First-principles data

Ti5P3 in P63/mcm, neutral Ti vacancy (8-fold site), 32-atom cell by DFT-PBEsol => density of states within about 0.4 eV of the Fermi level 0.850 states/eV per atom
neodymium dioxide in C2/m by DFT-HSE06 => largest spin moment on one atom 2.889 μB
Sc₂N, (001)-oriented film, approx. thickness 7 Å, Ga instead of the outermost Sc by vdW-DF3-opt1 => density of states within about 0.2 eV of the Fermi level 0.365 states/eV per atom
RuPd₃Si₄ in Pm by DFT (LDA) (remark: doubtful: it includes the strain energy of another functional's geometry) => formation energy -0.64 eV/atom
K₅Rb₃Th₂Se₈ in P1 by r2SCAN+SOC (remark: doubtful: it includes the strain energy of another functional's geometry) => energy of mixing from K4ThSe4 and Rb4ThSe4 in the C2/m structure 3.767 meV/atom
NiAu2 in C2/m, (001) surface, 6.7 Å film by DFT-PBEsol => mean distance to the nearest neighbour 2.550 Å, distance between the film's outermost nuclei 5.228 Å, shortest distance between two atoms 2.437 Å
NaScS₂(112̄0) surface in R3̄m, slab thickness = 5.6 Å by DFT (LDA) => electron affinity 3.72 eV
alpha′-Ag₃In, Lu(Ag) center, 1-in-24 replacement by PET-OMat-S (machine-learned potential) => substitution energy -0.68 eV
TiRu₃Al₂(101) surface in P4/mmm, slab thickness = 11.4 Å by DFT-r2SCAN => mean distance to the nearest neighbour 2.529 Å, distance between the film's outermost nuclei 10.14 Å, shortest distance between two atoms 2.471 Å
CdAt₃ in C2, Br(At) center (site 1 of 4), 1-in-24 replacement by HISS => calculated widest gap near the Fermi level 2.610 eV, calculated gap between filled and empty levels 2.610 eV
InAlAs₂(112̄0) surface in P3m1, slab thickness = 12.4 Å by DFT-HSE06 => calculated smallest direct gap 1.853 eV
Zr₅TiZn₆ in Cmmm, neutral V(Zr) center (site 3 of 3), supercell of 36 atoms by DFT-r2SCAN => density of states within about 0.4 eV of the Fermi level 0.682 states/eV per atom
Sc5Sb3AsS in Imm2 by DFT-r2SCAN => volume 23.0 Å³/atom
AgCuGa₂TeSe₃ in P1 by SevenNet-0 (machine-learned potential) => bulk modulus 49 GPa
La2TaNbO8 in P2 by DD-r2SCANH => calculated widest gap near the Fermi level 5.771 eV, calculated gap between filled and empty levels 5.771 eV
Ba₂SrMgO in P4/mmm, Y(Ba) center, 1-in-12 replacement by PET-OMAD-S (machine-learned potential) => substitution energy -0.36 eV